DFT results

Mg3CdS4 (space group P-43m), Cu on Mg's site by the study of a defect (r2SCAN, against HSE06's band edges) → energy of formation of the defect with the Fermi energy at the gap centre, in the growth limit that favours it 0.78 eV
monoclinic Cu2 Ge1 Hg1 S3 Se1 (space group Cm, no. 8), Cu-site Cr by the study of a defect (r2SCAN, against HSE06's band edges) → energy of formation of the defect with the Fermi energy at the gap centre, in the growth limit that favours it 1.32 eV
Y2ScN3 (space group P-3m1), interstitial Cu by the study of a defect (r2SCAN, against HSE06's band edges) → energy of formation of the defect with the Fermi energy at the gap centre, in the growth limit that favours it 2.96 eV, ΔEf of the interstitial (EF at mid-gap, μ of the pure element) 2.96 eV
orthorhombic Ge1 Mg1 O3 (space group Pbca, no. 61), Mg-site Li by the study of a defect (r2SCAN, against HSE06's band edges, with one trapped carrier's self-interaction removed) → energy of formation of the defect with the Fermi energy at the gap centre, in the growth limit that favours it 0.86 eV
orthorhombic perovskite CaZrO3, Na interstitial by the study of a defect (r2SCAN, against HSE06's band edges, with one trapped carrier's self-interaction removed) → energy of formation of the defect with the Fermi energy at the gap centre, in the growth limit that favours it 1.16 eV, interstitial incorporation energy of sodium from its elemental phase, with the Fermi level at the centre of the band gap 1.16 eV
K2NiF4-type Ca2GeO4, Ge-site Al by the study of a defect (r2SCAN, against HSE06's band edges, with one trapped carrier's self-interaction removed) → energy of formation of the defect with the Fermi energy at the gap centre, in the growth limit that favours it -1.26 eV
monoclinic Ag2 O2 Pb1 (space group C2/c, no. 15), Ag monovacancy by the study of a defect (r2SCAN+rVV10, against HSE06's band edges) → energy of formation of the defect with the Fermi energy at the gap centre, in the growth limit that favours it 0.83 eV
monoclinic Bi2 O10 Se3 (space group C2/c, no. 15), Bi-site Ge by the study of a defect (r2SCAN, against HSE06's band edges) → energy of formation of the defect with the Fermi energy at the gap centre, in the growth limit that favours it 2.59 eV
monoclinic LaTaO4, Ta-site Sc by the study of a defect (r2SCAN, against HSE06's band edges) → energy of formation of the defect with the Fermi energy at the gap centre, in the growth limit that favours it 0.23 eV
X2-Sc2SiO5 (space group C2/c, no. 15), Na interstitial by the study of a defect (r2SCAN, against HSE06's band edges, with one trapped carrier's self-interaction removed) → energy of formation of the defect with the Fermi energy at the gap centre, in the growth limit that favours it 0.87 eV, ΔEf of the interstitial (EF at mid-gap, μ of the pure element) -0.21 eV
LaNb7O12 (space group P21/c), interstitial Cu by the study of a defect (r2SCAN, against HSE06's band edges) → energy of formation of the defect with the Fermi energy at the gap centre, in the growth limit that favours it 2.33 eV, ΔEf of the interstitial (EF at mid-gap, μ of the pure element) 2.33 eV
monoclinic O5 Pa1 Sb1 (space group C2/c, no. 15), H interstitial by the study of a defect (r2SCAN, against HSE06's band edges, with one trapped carrier's self-interaction removed) → energy of formation of the defect with the Fermi energy at the gap centre, in the growth limit that favours it 0.16 eV
MgCdS2 (space group P-4m2), N on S's site by the study of a defect (r2SCAN, against HSE06's band edges) → energy of formation of the defect with the Fermi energy at the gap centre, in the growth limit that favours it 2.75 eV
cubic perovskite BaZrO3, F interstitial by the study of a defect (r2SCAN, against HSE06's band edges) → energy of formation of the defect with the Fermi energy at the gap centre, in the growth limit that favours it 2.05 eV, ΔEf of the interstitial (EF at mid-gap, μ of the pure element) -1.39 eV
tetragonal Al1 Cu1 Se4 Zn2 (space group I-42m, no. 121), F interstitial by the study of a defect (r2SCAN, against HSE06's band edges, with one trapped carrier's self-interaction removed) → energy of formation of the defect with the Fermi energy at the gap centre, in the growth limit that favours it 1.42 eV, ΔEf of the interstitial (EF at mid-gap, μ of the pure element) -2.90 eV
Sr3Ga4O9 (space group P-1), interstitial Cu by the study of a defect (r2SCAN, against HSE06's band edges) → energy of formation of the defect with the Fermi energy at the gap centre, in the growth limit that favours it 0.83 eV, ΔEf of the interstitial (EF at mid-gap, μ of the pure element) 0.83 eV